When a 2D sheet of monoclinic PtV2Se6 (C2/m) (layer number N = 1) is calculated with HISS (remark: doubtful: this k-mesh is coarse for a metal), the electron work function is 6.30 eV.
When RuRh2Co2 (P3m1) is calculated with GGA-PBEsol, the cell length a is 2.634 Å and the c-axis lattice parameter is 20.64 Å.
We ran r2SCAN meta-GGA on Cu2SiSe3 (Cc) and found that its volume is 20.7 Å^3/atom.
When yttrium at the lanthanum position in hexagonal LaNi2Al3 (P6/mmm) (1 out of 9) is calculated with DFT-LDA (remark: doubtful: it includes the strain energy of another functional's geometry), the energy of substitution is -0.34 eV.